Computed values

- Pr₂Fe₃CuB₄ (space group C222): r2SCAN+SOC net magnetization 0.50 μ_B/atom
- ZrTiTa₂Mo₆ (space group Amm2): DFT (LDA) (remark: doubtful: it includes the strain energy of another functional's geometry) E_form -0.03 eV/atom
- AlSbSiS (space group P3m1): PET-MAD-S 1.6+D3(BJ) (machine-learned potential) (remark: without LO-TO splitting) highest phonon wavenumber at q = 0 (without LO–TO splitting) 479 cm-1
- BeCdGeS₃O (space group P1), (010) plane strained biaxially by -1%: DFT (r2SCAN) (remark: without LO-TO splitting) highest phonon wavenumber at q = 0 (without LO–TO splitting) 813 cm-1
- Sc₂ZrAg₃ (space group P4/mmm): DFT-PBEsol in-plane ρλ product 9.172 10⁻¹⁶ Ω m², ρλ along the c-axis 13.09 10⁻¹⁶ Ω m², νH 0.379
- NaRbO₂ (space group Imm2): HSE06+BSE binding energy of the lowest Q = 0 exciton 2.136 eV
- Li₂ScGaSe₄ (space group I4̄): hybrid DFT (HSE06) theoretical Eg (direct) 3.440 eV, direction-averaged hole mass mh (harmonic mean) 1.346 m_e
- InGa₄SbP₄ (space group Cm): DFT-PBEsol direction-averaged hole mass mh (harmonic mean) 0.266 m_e, modulus of rigidity (Hill average) 42.67 GPa, Hill Young's modulus EH 107.0 GPa, max. Γ phonon freq. (computed cell) 368.6 cm-1, mixing energy relative to InGa₄Sb₅ and InGa₄P₅ in the Imm2 structure 26.94 meV per atom, νH 0.254